First-principles data

* amorphous Ga-Zn oxide (Ga:Zn = 2:1), Ga atom (bonded to 5 O; to 4 O without the defect; 3.77 Å from the defect) at an O vacancy (charge 0; the missing O was bonded to 2 Ga and 1 Zn; nearest metals Ga at 1.5 Å, Ga at 1.6 Å, Zn at 2.4 Å, Zn at 3.1 Å and Ga at 3.2 Å): HSE06 on r2SCAN geometries (remark: such values missed their lab check; a learned potential made the glass) NQCC C_Q for Ga-71 18.2 MHz
* amorphous In-Ga oxide (In:Ga = 1:2), Ga atom (bonded to 4 O; to 5 O without the defect; 2.32 Å from the defect) at an O vacancy (charge 0; the missing O was bonded to 3 Ga; nearest metals Ga at 1.4 Å, Ga at 1.6 Å, Ga at 2.3 Å, In at 3.2 Å and In at 3.7 Å): LAK on r2SCAN geometries (remark: such values missed their lab check; a learned potential made the glass; includes a lasting rearrangement of the glass) NQCC C_Q for Ga-71 -18.6 MHz
* amorphous Ga-Zn oxide (Ga:Zn = 5:1), Ga atom (bonded to 4 O at 1.82 to 1.88 Å) (the lower in coupling of 2 such), defect-free, quenched sample 3: r2SCAN with semicore states (remark: such values missed their lab check; a learned potential made the glass) NQCC C_Q for Ga-71 -22.7 MHz
* amorphous InGaO_x (In/Ga = 1/5), Ga atom (bonded to 5 O; to 4 O without the defect; 2.87 Å from the defect) at interstitial H (charge +1; as a hydroxyl; nearest metals Ga at 2.3 Å, Ga at 2.5 Å, Ga at 2.6 Å, Ga at 2.7 Å and Ga at 2.9 Å): HSE06 on r2SCAN geometries (remark: such values missed their lab check; a learned potential made the glass) NQCC C_Q for Ga-71 -18.0 MHz
* amorphous Ga2O3, Ga atom (bonded to 5 O; 3.65 Å from the defect) at an O vacancy (charge +2; the missing O was bonded to 3 Ga; nearest metals Ga at 1.4 Å, Ga at 2.0 Å, Ga at 2.3 Å, Ga at 2.7 Å and Ga at 3.3 Å): LAK on r2SCAN geometries (remark: such values missed their lab check; a learned potential made the glass) NQCC C_Q for Ga-71 -15.5 MHz
* amorphous In-Ga-Zn oxide (In:Ga:Zn = 1:4:1), Ga atom (bonded to 4 O; 2.38 Å from the defect) at interstitial H (charge +1; as a hydroxyl; nearest metals Ga at 2.4 Å, Ga at 2.4 Å, Ga at 2.8 Å, Zn at 2.9 Å and Ga at 3.0 Å): HSE06 on r2SCAN geometries (remark: such values missed their lab check; a learned potential made the glass) NQCC C_Q for Ga-71 -20.0 MHz